## hydrogen-covered silicon (001)-2×1 surface with its in-plane lattice parameter changed by +1.5%, reaction SiCl2(g) + H* → SiHCl2* (insertion in a surface bond) at a surface Si atom, cell cross-section 2.44 nm² parallel to the surface
transition-state theory on RPBE//r2SCAN+rVV10 results
remark: not checked against measurements
log10 of the rate in s⁻¹ per unoccupied site for gas-phase reactant at 1 Torr crossing the barrier at 400 °C: -4.5
log10 of the rate in s⁻¹ per unoccupied site for gas-phase reactant at 1 Torr crossing the barrier at 600 °C: -3.1
log10 of the rate in s⁻¹ per unoccupied site for gas-phase reactant at 1 Torr crossing the barrier at 800 °C: -2.2
log10 of the rate in s⁻¹ per unoccupied site for gas-phase reactant at 1 Torr crossing the barrier at 1000 °C: -1.5

## gas-phase dissociative electron attachment e⁻ + InMe2(NMe2) → InMe(NMe2) + CH3⁻
PBE0-D3(BJ)//ωB97X-D3(BJ) results
remark: not checked against measurements
thermodynamic energy threshold E$_{thr}$ at 0 K: 2.71 eV

## an extra Na atom in amorphous Al2SiO5, charge +1, Fermi level at mid-gap, mean over cells' lowest sites
DFT (r2SCAN) results
remark: not checked against measurements; a learned potential made the glass
solution energy with bulk sodium as the reference state: -2.38 eV
E$_{sol}$ (ref. free Na atom): -3.45 eV

## β-Si$_3$N$_4$(0001) (NH$_2$: 6.0 nm⁻², NH: 6.0 nm⁻²), band of the antisymmetric C-H stretch of CH3 bonded to N (the lower in wavenumber of 2 such; 3 modes per cell) at the reacting site after the step N-H* + Hf(NMe2)4 → N-Hf(NMe2)3* + HNMe2, cell covering 1.5 square nanometres
DFT-PBEsol results
remark: not checked against measurements; the product may have lower forms; rough, from few k-points
in-plane infrared intensity I$_x$ + I$_y$ per cell: 160 km/mol

## transition state of the gas-phase silylation RhCp(CO)2 + SiH4 → Rh(SiH3)(CO)2 + CpH, singlet PES, step 2/2
ωB97X-D3(BJ) results
imaginary frequency magnitude: 792 cm-1
Rh–H distance for the extra bond between the two reactants: 1.55 Å
Rh-H Mayer bond order (extra bond between the reactants): 0.71
C–Si distance for the extra bond between the two reactants: 2.83 Å
C-Si Mayer bond order (extra bond between the reactants): 0.13
sum of Hirshfeld charges on the atoms of the first reactant: 0.13 e

## N/F co-substituted anatase TiO$_2$ with 1 N and 1 F on the O sublattice per 16 f.u., lowest-energy configuration found, zero stress, space group Pmm2
r2SCAN+rVV10 results
remark: not checked against measurements
O contribution to the valence band maximum: 0.62
N contribution to the valence band maximum: 0.29
Ti contribution to the valence band maximum: 0.09
normalized projection of the CBM onto Ti atoms: 0.98

## O-deficient site (V_O) with 2 H added, close to the a-HfO$_2$/a-SiO$_2$ interface, a-HfO$_2$ side of interface 1, d = 0.3 Å
DFT (r2SCAN) results
remark: one site in one model; a metastable level in HSE06; the same calculation in HSE06 missed its lab check
(-1/-2) charge transition level above the VBM of amorphous HfO$_2$: 3.31 eV

## Zr(NMe2)4 adsorbed on a free monolayer of MoS2, with one top S in 16 missing, molecular adsorbate, areal density 0.72 nm⁻²
r2SCAN+rVV10 results
remark: the gap nearly closes, so it's sensitive to the cell and method; a bond of the surface opens
shortest adsorbate–surface Zr–S distance: 3.34 Å
largest adsorption-induced change in Zr-N bond length: 0.029 Å

## CHNH$_2$ adsorbate on Ni(111)
r2SCAN+rVV10//rev-vdW-DF2 results
remark: the same calculation in rev-vdW-DF2 missed its lab check
formation energy relative to CH$_4$(g), NH$_3$(g) and H$_2$(g): 1.22 eV

## a-InGaZnO$_4$ (cooling rate 270 K/ps), metal atom (of those within 4 Å) whose 1s level changes most at an O vacancy (charge +2)
HSE06 ΔSCF on r2SCAN geometries results
remark: not checked against measurements; a learned potential made the glass; without the cell's charged background, about 0.2 eV higher per unit of positive charge; most sites include a lasting rearrangement of the glass
average Ga 2p binding energy shift for 8 sites occupied by Ga, with respect to the Ga average in the defect-free film: 0.80 eV
lowest Ga 2p binding energy shift among 8 Ga sites with respect to the Ga average in the defect-free film: 0.34 eV
Ga 2p core-level binding energy shift relative to the Ga average in the defect-free film (maximum over 8 sites where the atom is Ga): 1.55 eV
average Zn 2p binding energy shift for 11 sites occupied by Zn, with respect to the Zn average in the defect-free film: 0.51 eV
lowest Zn 2p binding energy shift among 11 Zn sites with respect to the Zn average in the defect-free film: -0.33 eV
Zn 2p core-level binding energy shift relative to the Zn average in the defect-free film (maximum over 11 sites where the atom is Zn): 0.93 eV

## gaseous Ta(NtBu)H3, name: (tert-butylimido)trihydridotantalum
ωB97M-V without VV10//ωB97X-D3(BJ) results
μ: 0.31 D

## reaction cyclo[C(CH3)CH2CH2CHCH]* → MeCpH* + H* on Si-terminated PtSi(011) (axes b < a < c), MeCpH: 1-methylcyclopentadiene
optB88-vdW//rev-vdW-DF2 results
remark: not checked against measurements
reaction energy E$_{rxn}$, non-interacting separate adsorbates: -0.42 eV

## gaseous TiCl4(NMe3), name: tetrachloro(trimethylamine)titanium
binary-encounter-Bethe (BEB) theory on Hartree-Fock orbitals with an ωB97M-V threshold results
remark: not checked against measurements; Hartree-Fock's electronic state may differ from DFT's
k$_{ion}$ (Maxwellian electrons, k$_{BT}$ = 2 eV): 3.8e-16 m³/s
k$_{ion}$ (Maxwellian electrons, k$_{BT}$ = 3 eV): 3.8e-15 m³/s
k$_{ion}$ (Maxwellian electrons, k$_{BT}$ = 5 eV): 2.8e-14 m³/s
k$_{ion}$ (Maxwellian electrons, k$_{BT}$ = 10 eV): 1.6e-13 m³/s

## amorphous Al$_2$O$_3$ with 7.2 OH/nm², reaction O-H* + Hf(NMe2)4 → O-Hf(NMe2)3* + HNMe2 (Hf(NMe2)4 = tetrakis(dimethylamido)hafnium) at a full inhibitor layer of acetylacetone (enol) (bound by Hacac + OH* → C5H7O2* + H2O; 3.6 per nm²), less one molecule per cell,, cell footprint 1.11 nm²
HSE06-D3(BJ)//r2SCAN+rVV10 results
remark: not checked against measurements; an unconfirmed saddle; one patch of a glass that a learned potential made; the slab has a lower form
saddle-point energy relative to the isolated reactants: 0.66 eV
E$_{TS}$ − E$_{IS}$, with the adsorbed state as initial state (IS): 1.44 eV

## the gas-phase dissociative electron attachment e⁻ + GeCl(OH) → GeCl + OH⁻
B2GP-PLYP-D3(BJ)//ωB97X-D3(BJ) results
remark: not checked against measurements
thermodynamic energy threshold E$_{thr}$ at 0 K: 2.72 eV

## gaseous [BaF2]2
PBE0-D3(BJ) results
dipole moment: 10.72 D
E$_{HOMO}$: -7.71 eV
calculated E$_{LUMO}$ − E$_{HOMO}$: 6.40 eV
E$_{ZPE}$: 15.3 kJ mol⁻¹
standard molar entropy S°_m(298 K): 415 J/(mol K)
harmonic vibrational frequency of the most intense IR band: 326 cm-1